First-principles data

amorphous InGaZnO_x (In/Ga/Zn molar ratio 2/1/2), H atom (neighbours Ga at 1.66 Å (which has 3 O), Zn at 1.72 Å (3 O); nearest O at 2.72 and 2.77 Å) at an O vacancy holding one H (charge +1; as H on metal; the missing O was bonded to 1 In, 1 Ga and 1 Zn; nearest metals Ga at 1.6 Å, Zn at 2.0 Å, In at 2.4 Å, Zn at 3.5 Å and Zn at 3.7 Å) by LAK on r2SCAN geometries (remark: such values missed their lab check, which had only other elements; a learned potential made the glass) => ²H QCC (C_Q) 0.071 MHz, ηQ 0.31
amorphous Si3N4 with 4.3 NH2 and 4.3 NH per nm², reaction N-H* + Ru(tmm)(CO)3 → N-Ru(CO)3(tmm·H)* (Ru(tmm)(CO)3 = tricarbonyl(trimethylenemethane)ruthenium) at a full inhibitor layer of acetylacetone (enol) (bound by Hacac + NH2* → C5H7O2* + NH3; 3.4 per nm²), 1.16 nm² cell by HSE06-D3(BJ)//r2SCAN+rVV10 (remark: not checked against measurements; from a constrained structure, not a true saddle; its edge-sharing tetrahedra may be unusually reactive; one patch of a glass that a learned potential made; the slab has a lower form) => ETS − E(separated reactants) 3.72 eV, energy barrier with respect to the adsorbed state 4.22 eV, ΔE‡ shift of the TS level by the inhibitor (inhibited − uninhibited, best site on each) 3.37 eV
S/Cu(111) with 4.6 S atoms nm⁻² adsorbed on the originally clean surface, removal of one surface atom as Cu(g), simulation cell with a 0.66 nm² cross-section parallel to the surface by rev-vdW-DF2//r2SCAN+rVV10 (remark: not checked against measurements; an upper bound) => energy of removal at the most favourable site found, using surface ligands where any are needed 4.06 eV
amorphous InGaO_x (In/Ga = 1/1), Ga atom (neighbours O at 1.82, 1.84, 1.86 and 2.19 Å; nearest metal Ga at 2.90 Å; 2.09 Å from the defect) at an O vacancy (charge +1; the missing O was bonded to 3 Ga; nearest metals Ga at 1.9 Å, Ga at 2.1 Å, Ga at 2.3 Å, Ga at 3.3 Å and In at 3.4 Å) by DFT-r2SCAN (remark: a learned potential made the glass; the structure isn't a minimum in HSE06; it may ionize in a larger cell; this form is never the stable one in HSE06) => s-orbital spin population in the atom's PAW sphere 0.015 electrons, p-orbital spin population in the atom's PAW sphere 0.018 electrons, d contribution to the atomic spin moment inside the PAW sphere 0.005 electrons
B_Si at a Si dangling-bond site backed by three C atoms near the SiO2/4H-SiC{0001} interface, 0.8 Å from the SiO2/4H-SiC(0001) Si-face interface (interface 1), on the 4H-SiC side by DFT-HSE06 (remark: one site in one model; not checked against measurements) => passivation reaction energy (negative if exothermic) exchanging atoms with α-rhombohedral B and Si (Fermi level at mid-gap of 4H-SiC) -0.42 eV
amorphous InGaZnO4 of low density (5.53 g/cm³), O atom (bonded to 2 Ga and 1 Zn; 3.00 Å from the defect) at an O vacancy (charge +2; the missing O was bonded to 2 Ga and 3 Zn; nearest metals Zn at 2.1 Å, Ga at 2.2 Å, Zn at 2.4 Å, Zn at 2.4 Å and Ga at 2.8 Å) by DFT-r2SCAN (remark: such values missed their lab check; a learned potential made the glass; includes a lasting rearrangement of the glass) => NQCC C_Q for ¹⁷O 4.70 MHz, ηQ 0.56
Rh2Si (space group Pnma) by DFT-PBEsol (remark: not checked against measurements) => (ħω_p,a)² 11.0 eV², square of the intraband plasma energy along the b axis 8.84 eV², c-axis Drude plasma energy squared 12.0 eV²
tetragonal GeO2, arsenic substitutional on germanium (AsGe), lowest-energy structure taken separately for each charge by DFT-HSE06 (remark: not checked against measurements) => lowest diagonal component of the elastic dipole tensor in its principal axes, for charge state -1 and a Fermi level at the valence band edge (positive if it swells the crystal) 10.9 eV, middle eigenvalue of the elastic dipole tensor, charge state -1, EF at the valence band maximum (positive for lattice expansion) 20.5 eV, highest elastic dipole principal value for the defect with charge -1, Fermi level at the top of the valence band (expansion positive) 22.8 eV
an isolated pair of neutral V atoms, lowest electronic state found, head-on collision, by centre-of-mass energy by scalar-relativistic ωB97M-V (remark: not checked against measurements) => distance of closest approach at 1000 eV 0.500 Å, distance of closest approach at 3000 eV 0.3345 Å
cyclo[CH(O)CHCHCHCHCH](ad) → C6H6(ad) + O(ad) on iridium (111) by r2SCAN+rVV10//rev-vdW-DF2 (remark: the same calculation in rev-vdW-DF2 missed its lab check) => activation energy (Ea) relative to the adsorbed reactant state 1.32 eV
gas-phase dissociative electron attachment e⁻ + Ta(CH2Ph)Cl4 → Ta(CH2Ph)Cl3 + Cl⁻ by PBE0-D3(BJ)//ωB97X-D3(BJ) (remark: not checked against measurements) => thermochemical reaction threshold ΔE(0 K) 0.23 eV
bare GaN (10-10) substrate, Mo atom (in ClMoO2; bonded to 2 O and Cl, and to 2 N and Ga of the surface) of the adsorbed product of the step MoO2Cl2 → MoO2Cl* + Cl*, areal coverage of 1.01 per square nanometer by r2SCAN on r2SCAN+rVV10 geometries (remark: the product may have lower forms; less sure, as electrons probably drifted into a level that the hole pulls down) => final-state Bader charge of Mo, including the core-hole charge 2.08 e, change in adsorbate Bader electron population from the ground state to the core-hole state (overestimates electron transfer) 0.80
wurtzite AlN with B on 8.33% of the cation sites, with the dopants filling adjacent basal planes in turn, stress-free, Al44B4N48 cell by DFT-HSE06 => c-axis longitudinal acoustic velocity with piezoelectric stiffening 11.33 km s⁻¹
gaseous PH2(NMe2) by PBE0-D3(BJ) => shortest P-H bond length (center to ligand) 1.420 Å, longest P–H coordination distance at the P center 1.438 Å, R(P-N), central atom-ligand 1.702 Å, IAO atomic charge at the P center 0.35 e, Bader charge of the central P atom 1.74 e
amorphous SiO2 with 4.1 Si-CH3 per nm², etch step (*O)3Si(CH3) + H2O(g) → (*O)3Si(OH) + CH4(g) (H2O replacing CH3), at the Si that starts bonded to O at 1.61, O at 1.64, O at 1.66 and C at 1.84 Å, whose 1.84 Å bond breaks, 1.45 nm² cell by HSE06-D3(BJ)//r2SCAN+rVV10 with a CCSD(T) cluster correction (remark: not checked against measurements; one patch of a glass that a learned potential made; one site of one small amorphous model) => ΔE_ads prior to reaction (< 0 when bound) -0.36 eV
gaseous InOI, name: iodooxoindium by ωB97X-D3(BJ) => harmonic frequency ω_1 (of 4 modes, lowest first) 117 1/cm, harmonic frequency ω_2 (of 4 modes, lowest first) 119 1/cm, harmonic frequency ω_3 (of 4 modes, lowest first) 238 1/cm, harmonic frequency ω_4 (of 4 modes, lowest first) 828 1/cm
single Cu adatom on Ru(0001) with 0.25 ML Ag substituted into the top layer by r2SCAN+rVV10 (remark: not checked against measurements; the slab's magnetism may be an artefact; the added element's arrangement is assumed) => adatom migration barrier for hopping in the most favourable direction 0.457 eV
Al3Sc (space group Pm-3m) by DFT-r2SCAN => clamped-ion bulk modulus under uniform strain 92 GPa
reaction Mo((CH3)3CN)2(N(CH3)2)N* → Mo((CH3)3CN)2(N(CH3)2)* + N* on Mo/N-terminated β-Mo2N(001) by r2SCAN+rVV10//rev-vdW-DF2 (remark: this method puts whole depositions too far uphill; the program warned about an electronic state) => reaction energy with each species adsorbed separately 0.02 eV
gaseous AlCl2(NCO)⁺, doublet, cation of: dichloro(isocyanato)aluminium by ωB97X-D3(BJ) => center–ligand internuclear distance R(Al–Cl) 2.023 Å, r(Al-N) 1.892 Å, θ_Cl-Al-Cl 144 °, θ(Cl–Al–N) 108 °
cubic BP, magnesium substitutional on boron (MgB) by DFT-r2SCAN => magnesium Bader net charge at a total defect charge of 0 1.57 e, magnesium Bader net charge at a total defect charge of -1 1.58 e
o-ZrO2 (Pca2₁, polar), (101) thin film under -2% epitaxial strain, equal biaxial, single-domain, Cartesian 1 along the longest lattice vector, 3 along +P with fluorite as the zero of polarization by DFT-PBEsol (remark: not checked against measurements) => piezoelectric coefficient e33 -1.91 C/m², piezoelectric coefficient e31 -1.41 C/m², piezoelectric coefficient e32 -2.23 C/m², piezoelectric coefficient e15 -0.24 C/m², piezoelectric coefficient e24 0.74 C/m²
BePd2 (space group I4/mmm) by RPBE (remark: not checked against measurements) => spin-summed Fermi surface area 32.7 Å⁻², ⟨vF⟩ 8.69 ×10⁵ m/s, density of states at the Fermi level 0.329 states/(eV atom)
ionizing collision of an electron with a free TeI4 molecule producing TeI3 + I⁺ + 2e by B2GP-PLYP-D3(BJ)//ωB97X-D3(BJ) (remark: not checked against measurements) => thermochemical reaction threshold ΔE(0 K) 11.42 eV